Computed values

NaBZrO4 (space group I-4) by HISS -> bulk modulus 57 GPa
titanium gallium silicide (Ti4GaSi) (space group I422) by MACE-MPA-0 (machine-learned potential) -> bulk modulus 143 GPa
ZnCuP2O7 (space group P1) by r2SCAN -> bulk modulus 105 GPa
gold bismuth tungsten oxide (AuBiW2O8) (space group P-1) by HSEsol -> bulk modulus 103 GPa
Mg2SnSiO6 (space group R3) by PET-OMAD-S (machine-learned potential) -> bulk modulus 164 GPa
ScAl4P3Se3 (space group Pmm2) by MACE-MPA-0 (machine-learned potential) -> bulk modulus 51 GPa
intermetallic Ag8Al (space group I4/mmm) by SevenNet-l3i5 (machine-learned potential) -> bulk modulus 92 GPa
tungsten vanadium molybdenum carbide (W2VMoC4) (space group R3m) by PBEsol -> bulk modulus 363 GPa
intermetallic SrAu2AgZn2 (space group P-3m1) by MACE-MPA-0 (machine-learned potential) -> bulk modulus 57 GPa
SrGe4O9 (space group C2) by PBEsol -> bulk modulus 121 GPa
RuCoGa2 (space group P4/mmm) by HSE06 -> bulk modulus 216 GPa
TiTaAlN (space group P-6m2) by PBEsol -> bulk modulus 190 GPa
CuC2NH2I (space group P-1) by PET-MAD-S 1.6+D3(BJ) (machine-learned potential) -> bulk modulus 19 GPa
strontium aluminum tin germanide (Sr3Al2SnGe) (space group Imm2) by PBEsol -> bulk modulus 41 GPa
Sr2SnSe3 (space group P-3m1) by PET-OMat-S (machine-learned potential) -> bulk modulus 43 GPa
gallium niobium oxide (GaNbO4) (space group C2/m) by PET-OMAD-S (machine-learned potential) -> bulk modulus 173 GPa
Pt2AuCu (space group P4mm) by PBEsol -> bulk modulus 225 GPa
Na3SH (space group Pm-3m) by PET-OMat-S (machine-learned potential) -> bulk modulus 29 GPa
SrCaSn3O8 (space group Cm) by MACE-MPA-0 (machine-learned potential) -> bulk modulus 102 GPa
titanium iridium silicide (Ti2IrSi5) (space group C222) by PET-OMat-S (machine-learned potential) -> bulk modulus 144 GPa
intermetallic Hf2Zn2Sn (space group Cmmm) by PBEsol -> bulk modulus 121 GPa
Ti2ZrNi (space group P4/mmm) by HSE06 -> bulk modulus 129 GPa
Mg2SiSe4 (space group Fd-3m) by SevenNet-0 (machine-learned potential) -> bulk modulus 67 GPa
barium aluminum indium germanide (BaAlIn2Ge) (space group Imm2) by HSE06 -> bulk modulus 46 GPa
W2Mo2SiGe7 (space group I4mm) by PBEsol -> bulk modulus 190 GPa
Mg2SnGeN4 (space group I-4) by B3LYP -> bulk modulus 141 GPa
ZrMoGe2Sb2 (space group P4mm) by PBEsol -> bulk modulus 127 GPa
NaAgC2 (space group P4/mmm) by vdW-DF2 -> bulk modulus 36 GPa
TiCrRu5Ir (space group Amm2) by PBEsol -> bulk modulus 299 GPa
Mg2PbSe4 (space group I-42m) by PBEsol -> bulk modulus 21 GPa
Ba2Cd2O2SeTe (space group P3m1) by SevenNet-0 (machine-learned potential) -> bulk modulus 47 GPa
lanthanum yttrium platinum oxide (La2Y2Pt2O) (space group I4/mmm) by PBEsol -> bulk modulus 97 GPa